DFT results

| compound | space group | case | theory | remark | result |
|---|---|---|---|---|---|
| Ni0.733Co0.267Al | Pm-3m, #221 | disordered solid solution | DFT (r2SCAN) | - | mean sizes of spin moments in atomic spheres (Co) 1.03 μB; mean sizes of spin moments in atomic spheres (Ni) 0.06 μB |
| Y6Ge3SeS2 | C2/m, #12 | neutral Ge vacancy, 4i site at (0.33, 0, 0.67), Ge-rich conditions | DFT (r2SCAN) | - | formation energy 2.08 eV |
| KY2CuS4 (potassium yttrium copper sulfide) | Cmcm, #63 | (001) slab, terminated by half a layer of KCuS, with S beneath, from the bulk band edges | hybrid DFT (HSE06) | - | electron affinity 3.33 eV |
| La2YHfAs4 (lanthanum yttrium hafnium arsenide) | P2/m, #10 | (001) slab, terminated by half a layer of La, with 2 As beneath | r²SCAN+rVV10 | - | work function 2.27 eV |
| Cs2Rb3Br5 (cesium rubidium bromide) | C2/m, #12 | native Cs interstitial | hybrid DFT (HSE06) | - | transition level above valence band (+1/0) 4.99 eV; transition level below conduction band (+1/0) 0.21 eV |
| α-Al2O3 | R-3c, #167 | N-Si pair (N_O–Si_Al) | hybrid DFT (HSE06) | shallow levels aren't counted | lowest stable charge -2 e |
| Ga2GeTe | I-42d | interstitial Ge | r²SCAN+rVV10 with HSE06 band edges | further charges may be stable | transition level above valence band (+2/0) 0.53 eV; transition level below conduction band (+2/0) 0.60 eV; transition level above valence band (0/-2) 0.82 eV; transition level below conduction band (0/-2) 0.31 eV |
| (110) Cu2InGaTe2Se2 surface | C2, #5 | Cu-terminated, with Se beneath, from the bulk band edges | r²SCAN+rVV10 | - | ionization potential 4.91 eV |
| HfO2 | - | La migration by the vacancy mechanism, monoclinic, on Hf's site, paired with a vacancy of Hf, charge -5 | hybrid DFT (HSE06) | this method missed its lab check | migration barrier (along [0 0 1]) 3.00 eV |
| Ge(TeO3)2 | P21/c | N on O's site, site 4e at 0.29 0.15 0.99 | r²SCAN with HSE06 band edges | - | transition level above valence band (0/-1) 2.11 eV; transition level below conduction band (0/-1) 3.27 eV |
| (120) Ba(OH)2·H2O surface | Pmc21, #26 | H-terminated, with H and Ba beneath, from the bulk band edges | hybrid DFT (HSE06) | - | ionization potential 5.96 eV |
| Hg2GeO4 | Fddd | O vacancy | r²SCAN+rVV10 with HSE06 band edges | further charges may be stable | transition level above valence band (+2/0) 1.50 eV; transition level below conduction band (+2/0) 0.79 eV |